Relaxed structures from a DFT study of Zr(NMe2)4 adsorbed on β-Si3N4(0001) with 6.0 OH and 6.0 NH per nm²

They can include metastable forms and reference structures, such as a clean host or a free molecule. Learned potentials proposed many of the starting structures, and made any amorphous part.

A slab (C8H60N64O9Si45Zr), relaxed in r2SCAN+rVV10 with the first 60 atoms held:
187
Lattice="13.1581 0 0 -6.5791 11.3953 0 0 0 32" pbc="T T F"
H 10.907 0.976 5
H 6.859 1.361 5
H 1.971 1.461 5
H 4.328 4.775 5
H 0.28 5.159 5
H 8.55 5.26 5
H -2.251 8.573 5
H 6.859 8.957 5
H 1.971 9.058 5
H 4.546 1.866 5.36
H -0.657 2.727 5.36
H 9.268 3.005 5.359
H -2.033 5.664 5.36
H 5.922 6.525 5.36
H 2.689 6.803 5.359
H 4.546 9.463 5.36
H -0.657 10.323 5.36
H -3.89 10.602 5.359
N 8.772 0 6.197
Si 10.487 0.212 6.197
Si 7.731 1.379 6.197
Si 1.52 2.207 6.197
N -0.203 2.392 6.197
N 4.609 2.426 6.197
N 8.752 2.779 6.197
N 2.193 3.798 6.197
Si 3.908 4.011 6.197
Si 1.152 5.177 6.197
Si 8.099 6.006 6.197
N -1.97 6.225 6.197
N 6.376 6.191 6.197
N 2.173 6.577 6.197
N -4.386 7.597 6.197
Si -2.672 7.809 6.197
Si 7.731 8.975 6.197
Si 1.52 9.804 6.197
N -0.203 9.989 6.197
N 4.609 10.023 6.197
N -4.406 10.375 6.197
N 4.386 0 7.649
N 10.985 1.02 7.649
N 1.97 1.372 7.649
N 6.782 1.406 7.649
Si 5.059 1.591 7.649
Si -1.152 2.42 7.649
Si 9.251 3.586 7.649
N -2.193 3.799 7.649
N 4.406 4.818 7.649
N 0.203 5.205 7.649
N 8.549 5.171 7.649
Si -1.52 5.389 7.649
Si 5.427 6.218 7.649
Si 2.672 7.384 7.649
N 4.386 7.597 7.649
N -2.173 8.617 7.649
N 1.97 8.969 7.649
N 6.782 9.003 7.649
Si 5.059 9.188 7.649
Si -1.152 10.017 7.649
Si -3.908 11.183 7.649
N 8.773 0.006 9.119
Si 10.491 0.2 9.096
Si 7.736 1.39 9.106
Si 1.505 2.206 9.1
N -0.222 2.398 9.1
N 4.617 2.408 9.102
N 8.766 2.791 9.101
N 2.192 3.797 9.124
Si 3.913 3.991 9.097
Si 1.161 5.191 9.098
Si 8.082 6.009 9.091
N -1.971 6.209 9.096
N 6.356 6.188 9.102
N 2.185 6.592 9.101
N 8.764 7.595 9.117
Si -2.671 7.802 9.105
Si 7.739 8.991 9.096
Si 1.509 9.808 9.099
N -0.216 9.998 9.101
N 4.616 10.008 9.097
N -4.399 10.39 9.097
N 0.219 5.23 10.549
N 8.52 5.169 10.546
N -2.191 8.601 10.545
N 1.99 9 10.545
N 6.796 9.034 10.548
N 10.996 0.996 10.551
N 1.936 1.371 10.553
N 6.802 1.436 10.566
Si 5.079 1.575 10.566
Si -1.165 2.409 10.561
Si 9.25 3.599 10.56
N 4.41 4.785 10.553
Si -1.504 5.4 10.561
Si 5.405 6.195 10.559
Si 2.665 7.416 10.559
Si 5.074 9.18 10.556
Si -1.162 9.988 10.572
Si -3.904 11.197 10.561
N -2.193 11.392 10.636
N -2.191 3.804 10.664
N 4.389 7.591 10.659
N -0.167 9.956 11.947
Si 10.464 0.211 12.009
Si 7.717 1.364 12.048
Si 1.533 2.212 12.02
N -0.173 2.426 11.974
N 4.558 2.433 11.971
N 8.767 2.751 11.987
Si 3.883 4.008 12.014
Si 1.153 5.167 12.013
Si 8.105 6.051 11.97
N 6.403 6.206 11.968
N -2.02 6.255 11.964
N 2.184 6.536 11.962
Si 7.739 8.972 12.005
Si 1.51 9.818 12.021
N 4.563 10.028 11.971
N -4.379 10.335 11.98
N 8.761 7.602 12.144
Si -2.654 7.875 12.071
N 8.768 0.007 12.156
N 2.183 3.799 12.16
H 4.103 1.804 12.633
H 9.564 2.607 12.609
H -0.467 3.162 12.616
H -2.49 5.618 12.603
H 2.952 6.457 12.627
H 6.089 6.914 12.63
H 4.056 9.407 12.604
H -3.568 10.149 12.588
H -0.726 9.735 12.782
H 8.525 4.215 13.13
H -0.58 5.801 13.141
H 1.937 0.403 13.166
H 11.876 1.391 13.176
H 6.014 2.006 13.246
H 5.979 9.563 13.157
O 10.966 1.067 13.309
O 2.043 1.363 13.317
O 4.348 4.868 13.325
H 5.277 5.149 13.282
O 0.151 5.171 13.307
O 8.617 5.187 13.302
H 1.83 8.047 13.256
O -2.241 8.72 13.332
O 2.053 8.989 13.326
O 6.734 8.959 13.303
O 6.786 1.433 13.379
H 10.983 3.37 14.162
H -2.987 7.751 14.542
H -2.218 4.978 14.868
C 10.777 3.911 15.095
H 4.688 6.565 15.088
H 8.062 8.568 15.212
H 9.356 1.596 15.289
H 6.036 7.69 15.302
N -3.333 7.432 15.484
N 9.439 3.685 15.592
H 5.082 4.114 15.582
Zr 8.538 5.505 15.705
N 6.507 5.679 15.69
C 5.574 6.786 15.698
H -1.603 3.626 15.819
H -3.727 9.483 15.845
C -4.247 8.522 15.894
H -1.446 6.65 16.047
C 9.224 2.342 16.081
H 6.654 3.644 16.224
C 5.915 4.456 16.208
H -1.592 8.407 16.176
C -2.119 7.461 16.326
H 8.214 2.237 16.477
H 5.209 6.999 16.715
H 9.932 2.098 16.887
H -4.593 8.355 16.916
H 5.548 4.587 17.236
H -2.395 7.349 17.373
N 8.703 5.631 17.767
H 10.455 4.472 17.885
H 6.974 6.783 18.091
C 9.759 5.004 18.536
C 7.797 6.335 18.65
H -2.823 5.74 19.118
H 8.308 7.139 19.203
H 9.351 4.28 19.258
H 7.366 5.66 19.405

A slab (C8H60N64O9Si45Zr), relaxed in r2SCAN+rVV10 with the first 60 atoms held:
187
Lattice="13.1581 0 0 -6.5791 11.3953 0 0 0 32" pbc="T T F"
H 10.907 0.976 5
H 6.859 1.361 5
H 1.971 1.461 5
H 4.328 4.775 5
H 0.28 5.159 5
H 8.55 5.26 5
H -2.251 8.573 5
H 6.859 8.957 5
H 1.971 9.058 5
H 4.546 1.866 5.36
H -0.657 2.727 5.36
H 9.268 3.005 5.359
H -2.033 5.664 5.36
H 5.922 6.525 5.36
H 2.689 6.803 5.359
H 4.546 9.463 5.36
H -0.657 10.323 5.36
H -3.89 10.602 5.359
N 8.772 0 6.197
Si 10.487 0.212 6.197
Si 7.731 1.379 6.197
Si 1.52 2.207 6.197
N -0.203 2.392 6.197
N 4.609 2.426 6.197
N 8.752 2.779 6.197
N 2.193 3.798 6.197
Si 3.908 4.011 6.197
Si 1.152 5.177 6.197
Si 8.099 6.006 6.197
N -1.97 6.225 6.197
N 6.376 6.191 6.197
N 2.173 6.577 6.197
N -4.386 7.597 6.197
Si -2.672 7.809 6.197
Si 7.731 8.975 6.197
Si 1.52 9.804 6.197
N -0.203 9.989 6.197
N 4.609 10.023 6.197
N -4.406 10.375 6.197
N 4.386 0 7.649
N 10.985 1.02 7.649
N 1.97 1.372 7.649
N 6.782 1.406 7.649
Si 5.059 1.591 7.649
Si -1.152 2.42 7.649
Si 9.251 3.586 7.649
N -2.193 3.799 7.649
N 4.406 4.818 7.649
N 0.203 5.205 7.649
N 8.549 5.171 7.649
Si -1.52 5.389 7.649
Si 5.427 6.218 7.649
Si 2.672 7.384 7.649
N 4.386 7.597 7.649
N -2.173 8.617 7.649
N 1.97 8.969 7.649
N 6.782 9.003 7.649
Si 5.059 9.188 7.649
Si -1.152 10.017 7.649
Si -3.908 11.183 7.649
N 8.77 -0.001 9.123
Si 10.491 0.199 9.095
Si 7.738 1.39 9.099
Si 1.509 2.213 9.099
N -0.219 2.397 9.104
N 4.611 2.41 9.098
N 8.767 2.788 9.099
N 2.193 3.804 9.116
Si 3.913 3.999 9.096
Si 1.162 5.194 9.096
Si 8.086 6.006 9.097
N -1.967 6.205 9.099
N 6.361 6.189 9.098
N 2.186 6.594 9.102
N -4.381 7.592 9.113
Si -2.664 7.795 9.099
Si 7.74 8.978 9.099
Si 1.5 9.806 9.1
N -0.225 9.999 9.101
N 4.618 10.009 9.098
N -4.403 10.389 9.102
N 10.977 1.01 10.542
N 6.792 1.431 10.55
N 4.415 4.797 10.546
N 0.219 5.233 10.547
N 8.524 5.165 10.547
N -2.16 8.591 10.549
N 6.799 8.972 10.545
N 1.954 1.393 10.552
Si 5.068 1.586 10.56
Si -1.159 2.4 10.569
Si 9.25 3.599 10.56
Si -1.502 5.388 10.563
Si 5.416 6.206 10.559
Si 2.67 7.412 10.563
N 1.935 8.974 10.554
Si 5.087 9.184 10.56
Si -1.175 10.009 10.564
Si -3.937 11.199 10.573
N 4.37 0.003 10.666
N -2.186 3.796 10.673
N 4.388 7.597 10.658
N 4.573 10.068 11.923
N -4.459 10.318 11.941
Si 10.46 0.215 11.999
Si 7.722 1.362 12.017
Si 1.548 2.213 12.025
N -0.165 2.403 11.997
N 4.567 2.45 11.969
N 8.759 2.732 11.97
Si 3.885 4.026 12.008
Si 1.155 5.174 12.007
Si 8.117 6.007 12.012
N -2.011 6.244 11.97
N 6.409 6.202 11.972
N 2.183 6.546 11.972
Si -2.694 7.827 12.017
Si 7.715 8.943 12.022
Si 1.533 9.813 12.024
N -0.174 10.027 11.966
N 2.186 3.814 12.129
N 8.774 7.582 12.129
N 8.761 0.004 12.161
H 4.075 1.829 12.613
H 9.54 2.62 12.617
H -0.461 3.152 12.624
H -2.494 5.623 12.619
H 2.958 6.446 12.627
H 6.111 6.926 12.627
H -0.483 10.738 12.628
H 4.449 9.488 12.743
H -3.91 10.535 12.763
H 11.838 1.406 13.195
H 5.992 1.971 13.191
H 8.457 4.214 13.205
H 5.266 5.206 13.211
H -0.578 5.771 13.185
H 1.841 8.022 13.222
H -1.303 8.991 13.225
O 10.926 1.081 13.308
O 2.195 1.387 13.252
O 6.734 1.353 13.32
O 4.353 4.887 13.319
O 0.167 5.154 13.31
O 8.632 5.165 13.318
O -2.21 8.657 13.336
O 6.731 8.8 13.309
O 1.999 8.974 13.342
H 6.529 9.457 14.013
H 1.848 1.082 14.141
H -1.713 3.315 14.691
H 4.41 8.655 14.709
H -2.876 11.194 14.737
H 3.981 10.364 14.905
H -4.112 9.96 15.015
H -0.022 3.331 15.215
C 4.458 9.514 15.394
C -3.633 10.84 15.45
H 9.912 1.55 15.628
H 3.212 2.199 15.635
C -1.046 3.159 15.552
N 1.966 0.479 15.745
H 6.554 7.83 15.695
N 5.833 9.824 15.754
N 11.957 1.833 16.098
H -1.292 3.935 16.29
H 3.857 9.241 16.274
Zr 0.009 0.252 16.45
C 2.585 1.655 16.354
C 6.47 8.675 16.391
H -3.093 10.521 16.353
C 10.591 1.533 16.488
H 1.817 2.36 16.7
H 7.49 8.918 16.709
H 10.524 0.527 16.931
H 3.204 1.385 17.219
H 10.223 2.24 17.245
H 5.912 8.339 17.276
H -4.694 10.266 18.289
N 0.189 0.105 18.492
H 11.768 1.36 19.071
C -5.323 10.707 19.068
C 12.557 0.752 19.517
H -5.708 9.884 19.689
H -4.666 11.318 19.705
H 0.016 1.411 20.145
H 12.083 0.019 20.187

A slab (C8H60N64O9Si45Zr), relaxed in r2SCAN+rVV10 with the first 60 atoms held:
187
Lattice="13.1581 0 0 -6.5791 11.3953 0 0 0 32" pbc="T T F"
H 10.907 0.976 5
H 6.859 1.361 5
H 1.971 1.461 5
H 4.328 4.775 5
H 0.28 5.159 5
H 8.55 5.26 5
H -2.251 8.573 5
H 6.859 8.957 5
H 1.971 9.058 5
H 4.546 1.866 5.36
H -0.657 2.727 5.36
H 9.268 3.005 5.359
H -2.033 5.664 5.36
H 5.922 6.525 5.36
H 2.689 6.803 5.359
H 4.546 9.463 5.36
H -0.657 10.323 5.36
H -3.89 10.602 5.359
N 8.772 0 6.197
Si 10.487 0.212 6.197
Si 7.731 1.379 6.197
Si 1.52 2.207 6.197
N -0.203 2.392 6.197
N 4.609 2.426 6.197
N 8.752 2.779 6.197
N 2.193 3.798 6.197
Si 3.908 4.011 6.197
Si 1.152 5.177 6.197
Si 8.099 6.006 6.197
N -1.97 6.225 6.197
N 6.376 6.191 6.197
N 2.173 6.577 6.197
N -4.386 7.597 6.197
Si -2.672 7.809 6.197
Si 7.731 8.975 6.197
Si 1.52 9.804 6.197
N -0.203 9.989 6.197
N 4.609 10.023 6.197
N -4.406 10.375 6.197
N 4.386 0 7.649
N 10.985 1.02 7.649
N 1.97 1.372 7.649
N 6.782 1.406 7.649
Si 5.059 1.591 7.649
Si -1.152 2.42 7.649
Si 9.251 3.586 7.649
N -2.193 3.799 7.649
N 4.406 4.818 7.649
N 0.203 5.205 7.649
N 8.549 5.171 7.649
Si -1.52 5.389 7.649
Si 5.427 6.218 7.649
Si 2.672 7.384 7.649
N 4.386 7.597 7.649
N -2.173 8.617 7.649
N 1.97 8.969 7.649
N 6.782 9.003 7.649
Si 5.059 9.188 7.649
Si -1.152 10.017 7.649
Si -3.908 11.183 7.649
N 8.774 0.003 9.12
Si 10.493 0.198 9.097
Si 7.734 1.387 9.104
Si 1.503 2.205 9.104
N -0.223 2.401 9.104
N 4.612 2.408 9.1
N 8.762 2.788 9.096
N 2.189 3.799 9.136
Si 3.914 3.993 9.097
Si 1.16 5.193 9.101
Si 8.087 6.009 9.095
N -1.973 6.207 9.097
N 6.36 6.184 9.098
N 2.191 6.588 9.099
N 8.766 7.597 9.11
Si -2.671 7.804 9.106
Si 7.741 8.991 9.098
Si 1.507 9.808 9.096
N -0.216 9.998 9.098
N 4.622 10.01 9.098
N -4.403 10.397 9.101
N 8.525 5.171 10.546
Si 2.692 7.422 10.543
N -2.181 8.59 10.548
N 1.991 8.99 10.536
N 10.998 0.99 10.553
N 1.929 1.381 10.569
N 6.793 1.423 10.557
Si 5.071 1.57 10.562
Si -1.171 2.405 10.564
Si 9.237 3.595 10.557
N 4.411 4.789 10.552
N 0.218 5.251 10.564
Si -1.515 5.388 10.552
Si 5.42 6.196 10.558
N 4.408 7.596 10.647
N 6.81 9.032 10.555
Si 5.092 9.186 10.558
Si -1.165 9.988 10.567
Si -3.913 11.2 10.571
N -2.201 11.389 10.634
N 10.96 3.798 10.658
N -0.163 9.97 11.935
Si 10.46 0.203 12.009
Si 7.71 1.342 12.037
Si 1.525 2.23 12.035
N -0.179 2.442 11.978
N 4.532 2.43 11.958
N 8.759 2.715 11.956
Si 3.883 4.012 12.015
Si 1.166 5.214 12.017
Si 8.12 6.024 12.005
N -2.008 6.222 11.994
N 6.411 6.212 11.973
N 2.238 6.545 11.96
Si 7.754 8.952 12.019
Si 1.51 9.808 12.01
N 4.569 10.027 11.968
N -4.38 10.334 11.992
N -4.375 7.588 12.127
Si -2.649 7.868 12.081
N 2.169 3.828 12.207
N 2.187 11.385 12.155
H 4.106 1.8 12.636
H 9.534 2.619 12.611
H -2.598 5.603 12.555
H 3.03 6.416 12.59
H 6.123 6.958 12.608
H 4.085 9.402 12.613
H -3.573 10.177 12.609
H -0.513 3.115 12.667
H -0.733 9.702 12.754
H -0.744 5.884 12.865
H 5.319 5.208 13.126
H 1.929 7.984 13.104
H 1.917 0.425 13.201
H 11.87 1.36 13.201
H 8.46 4.214 13.184
H 6.018 9.541 13.21
O 10.954 1.052 13.316
O 2.027 1.386 13.338
H 6.033 2.013 13.266
O 4.415 4.874 13.296
O 8.64 5.166 13.302
O 0.101 5.435 13.269
O -2.143 8.702 13.312
O 2.031 8.938 13.299
O 6.751 8.91 13.312
O 6.781 1.406 13.368
H 10.822 3.276 14.143
H -1.417 7.684 14.468
H -2.202 4.921 14.743
C -2.078 3.865 15.034
H 3.95 6.554 14.98
H 0.641 8.548 15.198
H -0.733 1.492 15.448
H 3.595 4.042 15.397
N -1.103 7.367 15.42
N -0.74 3.61 15.516
H 2.64 7.648 15.454
Zr 0.173 5.433 15.641
N 2.193 5.604 15.652
C 3.13 6.702 15.693
H 10.306 3.659 15.79
H -0.756 9.418 15.827
H -3.011 6.579 15.897
C -0.218 8.466 15.866
H 2.037 3.538 16.034
C -0.58 2.322 16.148
C 2.783 4.343 16.067
H -2.868 8.332 16.063
C -2.348 7.383 16.217
H 0.424 2.226 16.564
H 3.586 6.801 16.69
H 0.117 8.284 16.889
H 11.858 2.188 16.97
H 3.17 4.398 17.095
H -2.109 7.254 17.272
N -0.016 5.549 17.708
H -1.841 4.501 17.78
H 1.757 6.614 18.081
C -1.12 4.975 18.449
C 0.9 6.205 18.617
H -1.659 5.734 19.038
H -0.771 4.213 19.162
H 0.416 7.031 19.163
H 1.279 5.507 19.379

A slab (C8H60N64O9Si45Zr), relaxed in r2SCAN+rVV10 with the first 60 atoms held:
187
Lattice="13.1581 0 0 -6.5791 11.3953 0 0 0 32" pbc="T T F"
H 10.907 0.976 5
H 6.859 1.361 5
H 1.971 1.461 5
H 4.328 4.775 5
H 0.28 5.159 5
H 8.55 5.26 5
H -2.251 8.573 5
H 6.859 8.957 5
H 1.971 9.058 5
H 4.546 1.866 5.36
H -0.657 2.727 5.36
H 9.268 3.005 5.359
H -2.033 5.664 5.36
H 5.922 6.525 5.36
H 2.689 6.803 5.359
H 4.546 9.463 5.36
H -0.657 10.323 5.36
H -3.89 10.602 5.359
N 8.772 0 6.197
Si 10.487 0.212 6.197
Si 7.731 1.379 6.197
Si 1.52 2.207 6.197
N -0.203 2.392 6.197
N 4.609 2.426 6.197
N 8.752 2.779 6.197
N 2.193 3.798 6.197
Si 3.908 4.011 6.197
Si 1.152 5.177 6.197
Si 8.099 6.006 6.197
N -1.97 6.225 6.197
N 6.376 6.191 6.197
N 2.173 6.577 6.197
N -4.386 7.597 6.197
Si -2.672 7.809 6.197
Si 7.731 8.975 6.197
Si 1.52 9.804 6.197
N -0.203 9.989 6.197
N 4.609 10.023 6.197
N -4.406 10.375 6.197
N 4.386 0 7.649
N 10.985 1.02 7.649
N 1.97 1.372 7.649
N 6.782 1.406 7.649
Si 5.059 1.591 7.649
Si -1.152 2.42 7.649
Si 9.251 3.586 7.649
N -2.193 3.799 7.649
N 4.406 4.818 7.649
N 0.203 5.205 7.649
N 8.549 5.171 7.649
Si -1.52 5.389 7.649
Si 5.427 6.218 7.649
Si 2.672 7.384 7.649
N 4.386 7.597 7.649
N -2.173 8.617 7.649
N 1.97 8.969 7.649
N 6.782 9.003 7.649
Si 5.059 9.188 7.649
Si -1.152 10.017 7.649
Si -3.908 11.183 7.649
N 8.766 -0.001 9.112
Si 10.488 0.203 9.107
Si 7.739 1.391 9.099
Si 1.509 2.21 9.099
N -0.212 2.403 9.092
N 4.618 2.409 9.102
N 8.75 2.797 9.097
N 2.196 3.8 9.129
Si 3.916 3.997 9.1
Si 1.159 5.188 9.102
Si 8.081 6.006 9.101
N -1.965 6.211 9.096
N 6.354 6.198 9.103
N 2.187 6.587 9.098
N 8.769 7.598 9.128
Si -2.666 7.794 9.095
Si 7.736 8.99 9.101
Si 1.509 9.807 9.097
N -0.219 9.989 9.098
N 4.61 10.005 9.1
N -4.389 10.389 9.104
N 10.977 1 10.541
Si -1.18 2.402 10.545
N -2.164 8.591 10.548
N 1.945 8.97 10.547
N 1.98 1.389 10.556
N 6.806 1.433 10.558
Si 5.089 1.587 10.563
Si 9.237 3.603 10.562
N 10.947 3.799 10.613
N 4.417 4.789 10.558
N 0.214 5.221 10.552
N 8.507 5.177 10.558
Si -1.508 5.368 10.552
Si 5.409 6.21 10.566
Si 2.665 7.399 10.56
N 6.8 9.044 10.558
Si 5.069 9.202 10.572
Si -1.154 9.997 10.561
Si -3.896 11.209 10.554
N 4.386 7.604 10.667
N -2.179 11.392 10.664
N -0.186 2.427 11.918
Si 7.755 1.361 12.022
Si 1.472 2.224 12.002
N 4.558 2.437 11.973
N 8.775 2.744 11.986
Si 3.877 4.013 12.019
Si 1.125 5.147 12.032
Si 8.11 6.023 12.024
N -2.034 6.22 11.957
N 6.405 6.237 11.979
N 2.187 6.505 11.952
Si -2.684 7.803 12.005
Si 7.733 8.977 12.023
Si 1.557 9.828 12.01
N -0.158 10.015 11.972
N 4.574 10.053 11.991
N -4.379 10.356 11.99
N 8.788 0.003 12.14
Si 10.518 0.286 12.086
N 2.178 3.781 12.186
N -4.388 7.613 12.17
H 4.121 1.806 12.641
H 9.592 2.572 12.591
H -2.498 5.594 12.614
H 2.953 6.428 12.62
H 6.102 6.967 12.623
H 4.05 9.436 12.613
H -3.586 10.215 12.619
H -0.451 10.755 12.611
H -0.794 2.136 12.704
H 1.836 0.319 13.011
H -1.251 8.996 13.12
H 5.944 9.562 13.085
H 6.037 1.983 13.221
H 8.513 4.217 13.178
H 5.275 5.22 13.181
H -0.595 5.815 13.182
H 1.868 8.023 13.207
O 10.999 1.201 13.276
O 1.85 1.272 13.323
O 6.75 1.331 13.318
O 4.371 4.879 13.316
O 0.17 5.238 13.347
O 8.625 5.178 13.32
O -2.156 8.662 13.288
O 2.065 8.969 13.308
O 6.725 9.001 13.308
H 12.263 1.13 14.445
H -1.824 10.547 14.806
H 2.421 4.728 14.852
H 1.023 3.702 15.047
H -3.642 8.752 15.074
H 6.202 10.361 15.336
H 4.404 0.759 15.422
N -0.519 1.076 15.418
C 1.947 4.027 15.545
N -3.786 10.797 15.572
H 4.571 10.983 15.631
C -2.361 11.085 15.595
Zr 1.78 1.155 15.751
N 2.807 2.905 15.845
H -1.03 3.098 15.754
H 4.656 3.916 15.835
H -5.155 9.228 15.846
C -4.078 9.403 15.837
C 5.63 11.128 15.864
H 10.801 1.951 15.989
C 11.872 2.111 16.142
H 1.658 4.59 16.449
C 4.033 3.301 16.497
H -1.898 10.819 16.557
H 4.612 2.428 16.804
H -3.669 9.091 16.81
H 5.786 11.025 16.938
H -1.049 2.067 17.204
H 3.825 3.893 17.402
N 1.454 1.062 17.799
H -5.208 10.359 17.97
H 1.444 3.149 18.086
C -5.272 11.254 18.589
C 1.353 2.225 18.658
H -6.239 11.228 19.12
H 0.39 2.254 19.193
H 2.139 2.225 19.427
H -4.49 11.182 19.361

A slab (C8H60N64O9Si45Zr), relaxed in r2SCAN+rVV10 with the first 60 atoms held:
187
Lattice="13.1581 0 0 -6.5791 11.3953 0 0 0 32" pbc="T T F"
H 10.907 0.976 5
H 6.859 1.361 5
H 1.971 1.461 5
H 4.328 4.775 5
H 0.28 5.159 5
H 8.55 5.26 5
H -2.251 8.573 5
H 6.859 8.957 5
H 1.971 9.058 5
H 4.546 1.866 5.36
H -0.657 2.727 5.36
H 9.268 3.005 5.359
H -2.033 5.664 5.36
H 5.922 6.525 5.36
H 2.689 6.803 5.359
H 4.546 9.463 5.36
H -0.657 10.323 5.36
H -3.89 10.602 5.359
N 8.772 0 6.197
Si 10.487 0.212 6.197
Si 7.731 1.379 6.197
Si 1.52 2.207 6.197
N -0.203 2.392 6.197
N 4.609 2.426 6.197
N 8.752 2.779 6.197
N 2.193 3.798 6.197
Si 3.908 4.011 6.197
Si 1.152 5.177 6.197
Si 8.099 6.006 6.197
N -1.97 6.225 6.197
N 6.376 6.191 6.197
N 2.173 6.577 6.197
N -4.386 7.597 6.197
Si -2.672 7.809 6.197
Si 7.731 8.975 6.197
Si 1.52 9.804 6.197
N -0.203 9.989 6.197
N 4.609 10.023 6.197
N -4.406 10.375 6.197
N 4.386 0 7.649
N 10.985 1.02 7.649
N 1.97 1.372 7.649
N 6.782 1.406 7.649
Si 5.059 1.591 7.649
Si -1.152 2.42 7.649
Si 9.251 3.586 7.649
N -2.193 3.799 7.649
N 4.406 4.818 7.649
N 0.203 5.205 7.649
N 8.549 5.171 7.649
Si -1.52 5.389 7.649
Si 5.427 6.218 7.649
Si 2.672 7.384 7.649
N 4.386 7.597 7.649
N -2.173 8.617 7.649
N 1.97 8.969 7.649
N 6.782 9.003 7.649
Si 5.059 9.188 7.649
Si -1.152 10.017 7.649
Si -3.908 11.183 7.649
N 8.768 0.001 9.119
Si 10.489 0.203 9.102
Si 7.738 1.393 9.098
Si 1.512 2.21 9.108
N -0.217 2.391 9.1
N 4.619 2.415 9.097
N 8.765 2.793 9.101
N 2.194 3.804 9.119
Si 3.913 3.999 9.095
Si 1.158 5.189 9.1
Si 8.085 6.006 9.098
N -1.965 6.207 9.101
N 6.359 6.194 9.097
N 2.183 6.591 9.098
N -4.384 7.594 9.122
Si -2.664 7.796 9.1
Si 7.737 8.982 9.094
Si 1.503 9.807 9.096
N -0.222 9.992 9.101
N 4.608 10.007 9.099
N -4.391 10.381 9.1
N 4.423 4.794 10.544
N 1.939 8.973 10.55
N 6.783 8.971 10.531
N 4.391 0.009 10.646
N 10.984 0.997 10.554
N 1.984 1.399 10.555
N 6.8 1.438 10.553
Si 5.076 1.593 10.559
Si -1.151 2.396 10.57
Si 9.251 3.603 10.565
N 0.218 5.23 10.551
N 8.521 5.174 10.553
Si -1.503 5.38 10.563
Si 5.414 6.211 10.556
Si 2.655 7.399 10.563
N -2.172 8.602 10.554
Si 5.072 9.178 10.555
Si -1.171 10.012 10.561
Si -3.916 11.206 10.561
N -2.19 3.792 10.663
N 4.374 7.595 10.664
N -0.135 2.405 11.937
N -4.455 10.357 11.94
Si 10.489 0.232 12.033
Si 7.736 1.361 12.016
N 4.573 2.445 11.98
N 8.764 2.738 11.98
Si 3.889 4.027 12.008
Si 1.145 5.141 12.02
Si 8.119 6.027 12.013
N -2.029 6.244 11.959
N 6.412 6.233 11.968
N 2.171 6.527 11.969
Si -2.688 7.835 12.024
Si 7.727 8.975 11.998
Si 1.536 9.821 12.011
N -0.171 10.023 11.972
N 4.572 10.036 11.977
N 8.776 0.003 12.14
Si 1.553 2.187 12.057
N 2.201 3.799 12.16
N -4.389 7.614 12.162
H 4.043 1.822 12.594
H 9.546 2.635 12.628
H -2.488 5.622 12.623
H 2.954 6.425 12.615
H 6.121 6.978 12.603
H 4.065 9.415 12.609
H -0.469 10.758 12.614
H -0.574 2.847 12.736
H -4.586 11.045 12.69
H 5.291 5.272 13.12
H 5.956 9.564 13.104
H 5.983 1.951 13.155
H 8.46 4.235 13.209
H -0.567 5.778 13.212
H 1.879 8.021 13.196
H -1.242 8.982 13.159
O 10.905 1.1 13.332
O 2.051 1.325 13.322
O 6.73 1.339 13.311
O 4.388 4.93 13.279
O 0.172 5.157 13.333
O 8.626 5.188 13.321
O -2.137 8.635 13.338
O 2.05 8.974 13.312
O 6.718 8.975 13.289
H 11.782 1.039 13.81
H -3.227 10.67 14.148
H 0.149 3.247 14.973
H 4.673 3.476 15.02
H -3.923 8.708 15.017
H -1.564 2.918 15.059
N -3.424 10.767 15.145
H -5.312 9.785 15.158
N -0.324 1.197 15.27
H 4.354 1.783 15.377
H 2.87 5.134 15.364
H -1.389 11.302 15.397
Zr 1.801 1.3 15.471
C -0.596 2.618 15.485
C -4.288 9.617 15.497
C 4.156 2.81 15.717
H 10.894 0.541 15.788
N 2.731 3.072 15.752
H -1.763 9.614 15.78
C -2.13 10.641 15.847
H 5.58 10.719 15.944
C 11.939 0.386 16.084
C 2.428 4.441 16.091
H 1.352 4.61 16.11
H -0.607 2.895 16.552
H -4.276 9.489 16.575
H 4.627 2.908 16.708
H -2.269 10.915 16.893
H 2.829 4.702 17.083
H 12.025 0.621 17.153
N 1.82 0.829 17.536
H -5.961 10.48 17.544
H 2.961 2.507 18.108
C -5.352 11.086 18.213
C 2.546 1.598 18.535
H -4.587 10.428 18.662
H 0.579 0.017 19.04
H 3.368 1.016 18.983
H 1.883 1.886 19.365
